Simulation summary

ωB97X-D3(BJ) predicts that the gas-phase reaction Al(CH3CH(CH3)O)(CH3)2 + cyclo[OSiH2OSiH2OSiH2] → Al(OSiH2OSiH2OSiH2OCH(CH3)2)(CH3)2 (second reactant: a molecular model of a siloxane ring of three Si; surface modeled: silica) (remark: the new group bends back onto the metal, which a surface may not allow; the bond is only partly broken in the product) has a reaction entropy at 298 K and 1 bar of -207.7 J/(mol K) and a zero-point contribution to the reaction enthalpy of 9.7 kJ/mol.
HSE06 (partly with r2SCAN force constants) + T-matrix and Boltzmann transport gives Na on Al's site in wurtzite AlN (space group P63mc) (charge -2, no free-carrier scattering, 1e20 defects/cm³) (remark: the same calculation in r2SCAN missed its lab check on dopants that give free carriers) a mean phonon-defect scattering rate from the mass change alone (2 THz) of 0.0025 ns⁻¹, a mean phonon-defect scattering rate from the mass change alone (3 THz) of 0.013 ns⁻¹, a mean phonon-defect scattering rate from the mass change alone (4 THz) of 0.043 ns⁻¹, a mean phonon-defect scattering rate from the mass change alone (6 THz) of 0.28 ns⁻¹, a mean phonon-defect scattering rate from the mass change alone (8 THz) of 2.0 ns⁻¹ and a mean phonon-defect scattering rate from the mass change alone (12 THz) of 4.2 ns⁻¹.
RPBE//rev-vdW-DF2 predicts that AlF on the (111) surface of iridium (remark: the same calculation in rev-vdW-DF2 missed its lab check on binding energies) has a harmonic free energy of adsorption at 10 Pa (200 °C) of -1.83 eV, a harmonic free energy of adsorption at 10 Pa (300 °C) of -1.59 eV and a harmonic free energy of adsorption at 10 Pa (400 °C) of -1.36 eV.
transition-state theory on r2SCAN+rVV10 gives the reaction CoCp2 → Co(C5H5)* + C5H5* (CoCp2 = bis(cyclopentadienyl)cobalt) at a full inhibitor layer of bis(dimethylamino)dimethylsilane (bound by SiMe2(NMe2)2 → SiC6H17N2* + ½ H2; 0.7 per nm²) on clean cobalt (0001) surface (lateral cell area 1.47 nm², under 10 Pa of gas) (remark: not checked against measurements; from a constrained structure, not a true saddle; the inhibitors move aside, over an unknown barrier; with estimated vibrations) a log10 of the net rate per site in s⁻¹, ignoring competing reactions (150 °C) of 0.7, a log10 of the net rate per site in s⁻¹, ignoring competing reactions (250 °C) of 0.3 and a log10 of the net rate per site in s⁻¹, ignoring competing reactions (350 °C) of 0.1.
harmonic transition-state theory on r2SCAN+rVV10//rev-vdW-DF2 predicts that the fragmentation of surface-bound [Al(CH3CH(CH2)CH3)2(acac)] into Al(CH3CH(CH2)CH3)2 and acac adsorbates on the aluminum/nickel-terminated (110) facet of NiAl (acac: acetylacetonate) (remark: the same calculation in rev-vdW-DF2 missed its lab check on barriers; only an estimate, as no saddle converged) has a log10 of the forward rate constant in s⁻¹ (200 °C) of 2.9, a log10 of the forward rate constant in s⁻¹ (300 °C) of 5.0, a log10 of the forward rate constant in s⁻¹ (400 °C) of 6.5, a log10 of the backward rate constant in s⁻¹ (300 °C, per site at unit coverages) of 5.4 and a log10 of the reaction probability per collision from the gas (300 °C) of -3.8.
ωB97X-D3(BJ) gives the transition state of the gas-phase ligand exchange BCl3 + BH3 → BHCl2 + BH2Cl (singlet path, step 1 of 2) a magnitude of the imaginary frequency of 212 cm-1 and a total Hirshfeld charge on the first reactant's atoms of 0.15 e.
ωB97M-V//ωB97X-D3(BJ) gives the gas-phase dissociative ionization e⁻ + Ir(MeCp)(cod) → Ir(cod) + MeCp⁺ + 2 e⁻ (cod: 1,5-cyclooctadiene) (remark: not checked against measurements; a ground state's spin is unsure) a thermochemical threshold energy at 0 K of 13.06 eV.
r2SCAN-D4//ωB97X-D3(BJ) predicts that the electron-induced loss of a singly charged bromine cation from gas-phase PtOBr leaving neutral PtO and 2 free electrons (remark: not checked against measurements; a ground state's spin is unsure) has a thermochemical threshold energy at 0 K of 14.85 eV.
DFT-r2SCAN gives C_O-Ta_Hf in HfZrO4 (HZO) (space group Pc, #7) (polar orthorhombic phase, Hf and Zr in alternate (001) planes, charge -1, at a 4-fold site of O, C1 symmetry, atom: the defect's C, with 1 Ta, 2 Zr, 1 Hf and 4 O as neighbours) an on-site force constant (stiffest axis, with all other atoms held) of 33.6 eV/Å², an on-site force constant (middle axis, with all other atoms held) of 18.7 eV/Å² and an on-site force constant (softest axis, with all other atoms held) of 15.5 eV/Å².
r2SCAN+rVV10 predicts that an isolated HfO2(110) slab of 5 cation layers cleaved from the bulk polar orthorhombic Pmn21 phase (indexed with a = 3.4 Å, b = 5.1 Å, c = 3.8 Å, clean slab biaxially strained by -1.5%) (remark: this method missed its lab check) has a change from the bulk in the spacing between cation layers 1 and 2 (counted from the surface, mean of both faces) of -1.3 % and a change from the bulk in the spacing between cation layers 2 and 3 (counted from the surface, mean of both faces) of 0.0 %.
transition-state theory on HSE06-D3(BJ)//r2SCAN+rVV10 predicts that the reaction O-H* + Ru(EtCp)2 → O-Ru(EtCp)* + EtCpH (Ru(EtCp)2 = bis(ethylcyclopentadienyl)ruthenium) at a full inhibitor layer of hexamethyldisilazane (bound by SiMe3(NHSiMe3) + H* → SiC3H9* + SiC3H11N; 0.7 per nm²) on methylated amorphous SiO2 (a model of SiOCH), with 2.8 Si-CH3 and 1.4 OH per nm² (1.45 nm² cell, gas at 10 Pa) (remark: not checked against measurements; one patch of a glass that a learned potential made; the slab may have a lower form; with estimated vibrations) has a log10 of the net rate per site in s⁻¹, ignoring competing reactions (150 °C) of -25.4, a log10 of the net rate per site in s⁻¹, ignoring competing reactions (250 °C) of -19.8 and a log10 of the net rate per site in s⁻¹, ignoring competing reactions (350 °C) of -16.1.
RPBE ΔSCF on r2SCAN+rVV10 geometries predicts that an N atom (bonded to 2 C) of gaseous N,N'-diisopropyl-N'',N''-dimethylguanidine (Hguan) (isolated molecule) has a core-level N 1s binding energy (from the vacuum level, calibrated to one measured line) of 402.56 eV and a core-level N 1s binding-energy shift (relative to N bonded to 3 H in gaseous NH3) of -2.96 eV.
rev-vdW-DF2//r2SCAN+rVV10 gives the etch step (*Si)2(*SiF)GeF → the surface without it + GeF2(g) (GeF2 leaving, with its neighbour's F; Ge in place of the reacting Si atom) on Si(100)-(2×1), with one F on each dimer atom (1.18 nm² cell) (remark: r2SCAN+rVV10 missed its lab check on barriers; a higher saddle may lie on the way; for the first to leave a perfect terrace; the saddle covers only part of the step; the saddle may be that of another motion) an activation barrier of 3.64 eV, a reverse barrier (from an intermediate) of 0.31 eV and an overall barrier (largest rise from any state to a later one, desorption included) of 4.06 eV.
r2SCAN with semicore states gives an O atom (bonded to 1 In, 1 Ga and 2 Zn at 1.89 to 2.21 Å) in amorphous InGaZnO4 with a low mass density of 5.24 g cm⁻³ (defect-free, melt-quenched sample 1) (remark: such values missed their lab check; a learned potential made the glass; the sign means little, as η is near 1) a quadrupole coupling C_Q of ¹⁷O of 1.75 MHz.
PBEsol on HSE06 geometries predicts that the C_Al defect in alpha-aluminium oxide (charge +3, spin 1, about C1 symmetry, nucleus: O with 4 Al at 1.88 to 2.05 Å, 2.41 Å from the atom with the most spin) has an isotropic ¹⁷O hyperfine coupling a of -9.69 MHz, an axial ¹⁷O hyperfine coupling b (A∥ = a + 2b) of -18.0 MHz, a quadrupole coupling eQVzz/h of ¹⁷O of -1.92 MHz and a net spin on the atom (in its Voronoi cell) of 0.224 electrons.
ωB97M-V//ωB97X-D3(BJ) predicts that gaseous HfMe3 (name: trimethylhafnium) has a change in the cation's energy on relaxing from the neutral's geometry of -0.34 eV and a change in the anion's energy on relaxing from the neutral's geometry of -0.05 eV.
unimolecular rate theory on PBE0-D3(BJ) gives gaseous CH2NCCH (partial pressure 10 Pa in 100 Pa of N2) (remark: the same calculation in ωB97M-V missed its lab check on main-group rates; faster routes may be missing) a log10 of an upper bound on the total one-step unimolecular decomposition rate in s⁻¹ (100 °C) of -39.4, a log10 of an upper bound on the total one-step unimolecular decomposition rate in s⁻¹ (200 °C) of -27.5, a log10 of an upper bound on the total one-step unimolecular decomposition rate in s⁻¹ (300 °C) of -19.8 and a log10 of an upper bound on the total one-step unimolecular decomposition rate in s⁻¹ (400 °C) of -14.4.
transition-state theory on r2SCAN+rVV10 gives the reaction Mo(NtBu)2(NMe2)2 → C12H29MoN4* + H* (by C-H scission; Mo(NtBu)2(NMe2)2 = bis(tert-butylimido)bis(dimethylamido)molybdenum) on bare Ru(0001) (1.57 nm² cell, gas at 10 Pa) (remark: this method missed its lab check on sticking probabilities; with estimated vibrations) a log10 of the net rate per site in s⁻¹, ignoring competing reactions (150 °C) of 4.2, a log10 of the net rate per site in s⁻¹, ignoring competing reactions (250 °C) of 4.1, a log10 of the net rate per site in s⁻¹, ignoring competing reactions (350 °C) of 4.1 and a log10 of the net rate per site in s⁻¹, ignoring competing reactions (450 °C) of 4.0.
transition-state theory with Eckart tunneling on r2SCAN-D4//ωB97X-D3(BJ) gives the gas-phase reaction HfCpCl3 + SiH(NH2)3 → HfHCl3 + Si(NH2)3(cyclo[CHCHCHCHCH]) (second reactant: a molecular model of a hydride on nitride; surface modeled: silicon nitride) (remark: not checked against measurements; another of the model's groups binds in the highest saddle, which may lie too low) a log10 of the rate constant in cm³ molecule⁻¹ s⁻¹ (100 °C, high-pressure limit) of -34.9, a log10 of the rate constant in cm³ molecule⁻¹ s⁻¹ (200 °C, high-pressure limit) of -30.4, a log10 of the rate constant in cm³ molecule⁻¹ s⁻¹ (300 °C, high-pressure limit) of -28.0 and a log10 of the rate constant in cm³ molecule⁻¹ s⁻¹ (400 °C, high-pressure limit) of -26.4.
DFT (LDA) gives monoclinic (P21/c) ZrO2 with La on 12.5% of the cation sites and compensating vacancies on 3.12% of the O sites, with the dopants filling adjacent cation planes in turn, normal to the polar phase's a axis (no applied stress or strain, modeled with a Zr28La4O62 cell) (remark: not checked against measurements) a shortest edge of the pseudocubic cell of 5.166 Å, a middle edge of the pseudocubic cell of 5.179 Å and a longest edge of the pseudocubic cell of 5.309 Å.
DFT-r2SCAN gives AlN (wurtzite), Sc content 41.7% of cation sites ((0001) film, biaxial strain ε = +1%, one Al28Sc20N48 quasirandom cell, no domain walls) (remark: not checked against measurements) an elastic constant C11 of 291 GPa, an elastic constant C12 of 146 GPa, an elastic constant C13 of 135 GPa, an elastic constant C33 of 150 GPa and an elastic constant C44 of 110 GPa.
PBEsol + defect scattering theory predicts that off-center O on the Si site in Ni3Si (trinickel silicide) (space group Pm-3m, #221) (remark: not checked against measurements) has a residual resistivity in the dilute limit of 37.0 μΩ cm per at.%.
scalar-relativistic r2SCAN gives an isolated neutral P–Xe atom pair (lowest-energy state found, separate α and β spatial orbitals) a net number of unpaired spins (2 Å apart) of 1, a net number of unpaired spins (2.2 Å apart) of 1, a net number of unpaired spins (2.4 Å apart) of 1, a net number of unpaired spins (2.6 Å apart) of 3, a net number of unpaired spins (2.8 Å apart) of 3 and a net number of unpaired spins (3 Å apart) of 3.
r2SCAN on HSE06 geometries gives the Ge_Si defect in β-silicon nitride (charge -1, spin 1/2, about Cs symmetry, nucleus: Si with 4 N at 1.73 to 1.74 Å, 4.51 Å from the atom with the most spin) (remark: this charge is never the stable one; the isotropic part lacks core polarization) an isotropic ²⁹Si hyperfine coupling a of -18.9 MHz and an axial ²⁹Si hyperfine coupling b (A∥ = a + 2b) of -0.82 MHz.
ωB97M-V//ωB97X-D3(BJ) gives the gas-phase dissociation Ta(allyl)Cl4 → Ta(allyl)Cl3 + Cl (remark: not checked against measurements) a bond dissociation energy at 0 K of 3.29 eV.
DFT-HSE06 gives the V_O defect in C-type yttrium(III) oxide (charge -1, spin 1/2, about C1 symmetry, nucleus: O with 4 Y at 2.21 to 2.33 Å, 2.33 Å from the atom with the most spin) an isotropic ¹⁷O hyperfine coupling a of -7.12 MHz, an axial ¹⁷O hyperfine coupling b (A∥ = a + 2b) of -2.59 MHz, a quadrupole coupling eQVzz/h of ¹⁷O of -1.01 MHz, a field-gradient asymmetry η of 0.89, a net spin on the atom (in its Voronoi cell) of 0.055 electrons and a net s spin on the atom (in its PAW sphere) of 0.001 electrons.
PBE0-D3(BJ) gives the gas-phase reaction SiBr3N(CH3)2 → SiBr2N(CH3)2 + Br (remark: not checked against measurements) a reaction enthalpy at 298 K of 365.5 kJ/mol and a reaction entropy at 298 K and 1 bar of 142 J/(mol K).
r2SCAN + defect scattering theory gives the F_i defect in Ru2Al3 (space group I4/mmm, #139) (remark: not checked against measurements) a residual resistivity in the dilute limit (averaged over directions) of 41.9 μΩ cm per at.%, a residual resistivity in the dilute limit (along a) of 21.7 μΩ cm per at.% and a residual resistivity in the dilute limit (along c) of 82.3 μΩ cm per at.%.
RPBE//PBE0-D3(BJ) predicts that the gas-phase reaction Al(N(CH3)2)2Cp → Al(N(CH3)2)(CH3N)Cp + CH3 (remark: not checked against measurements) has a reaction enthalpy at 298 K of 289.1 kJ/mol.
LAK + defect scattering theory predicts that interstitial O in LiAl (space group Fd-3m) (remark: not checked against measurements) has a residual resistivity in the dilute limit of 194 μΩ cm per at.%.
PBEsol on r2SCAN+rVV10 geometries gives a shorted metal-ferroelectric-metal structure of Pca2_1 ZrO2(001) with Rh(111) as top and bottom electrodes (8 cation layers, mismatch taken up by straining the fcc Rh, abrupt interfaces, no domain walls, P = 0 taken at cubic fluorite) (remark: the same calculation in HSE06 missed its lab check) an electron barrier (interface that the polarization points away from) of 1.76 eV, an electron barrier (interface that the polarization points toward) of 2.10 eV, a hole barrier (interface that the polarization points away from) of 2.09 eV and a hole barrier (interface that the polarization points toward) of 1.74 eV.
rev-vdW-DF2 predicts that an adlayer of NH on Al/Rh-terminated RhAl(110) (1.01 nm² cell) (remark: not checked against measurements; the surface itself rearranges) has a mean formation energy per adsorbate (8.9 per nm², against NH3(g) and H2(g)) of -0.04 eV, a mean formation energy per adsorbate (9.9 per nm², against NH3(g) and H2(g)) of 0.01 eV, a mean formation energy per adsorbate (11.9 per nm², against NH3(g) and H2(g)) of 0.20 eV and a mean formation energy per adsorbate (12.9 per nm², against NH3(g) and H2(g)) of 0.33 eV.